{"formula": "β-Si3N4(0001) with 6.0 NH2 and 6.0 NH per nm²", "case": "N atom (in BClH3N2; bonded to 2 H and N; donating an H bond to N) of the adsorbed product of the step N-BCl2* + N2H4 → N-BCl(NHNH2)* + HCl (earlier: BCl3 binds at N-H and loses Cl as HCl), coverage 0.67 per nm²", "xc": "r2SCAN ΔSCF on r2SCAN+rVV10 geometries", "remark": "its lab check passed, but had no case like this; the product may have lower forms", "BE(N 1s) relative to E_vac of the surface prior to adsorption (single-line experimental calibration) [eV]": 403.51, "E_B(N 1s) − E_B(substrate N 1s) [eV]": 3.09, "N 1s CLS in the initial-state approximation, relative to the substrate peak [eV]": 1.72, "N 1s XPS shift due to final-state effects, measured from the substrate's own peak [eV]": 1.37}
{"formula": "fluorinated monoclinic HfO2(-111), with 18.3 F per nm²", "case": "N atom (bonded to H, N and C) of intact adsorbed benzotriazole, coverage 0.76 per nm²", "xc": "PBEsol ΔSCF on r2SCAN+rVV10 geometries", "remark": "its lab check passed, but had no case like this; the surface is metastable, as it has a lower form; a bond of the surface opens", "BE(N 1s) relative to E_vac of the surface prior to adsorption (single-line experimental calibration) [eV]": 408.43}
{"formula": "NH/TiN(111) (1 ML, bulk-continuation N sites)", "case": "surface N atom (bonded to 3 Ti, and to B of the adsorbate; 0.1 Å above the adsorbate-free surface's top heavy atom) beside the adsorbed product of the step N-H* + BCl3 → N-BCl2* + HCl, 1.08 nm⁻² coverage", "xc": "r2SCAN ΔSCF on r2SCAN+rVV10 geometries", "remark": "its lab check passed, but had no case like this; an idealized termination; the product may have lower forms", "E_B(N 1s) (E_F = 0, calibrated to one experimental line) [eV]": 396.78, "E_B(N 1s) − E_B(substrate N 1s) [eV]": -0.44, "N 1s CLS in the initial-state approximation, relative to the substrate peak [eV]": -1.04, "N 1s XPS shift due to final-state effects, measured from the substrate's own peak [eV]": 0.60}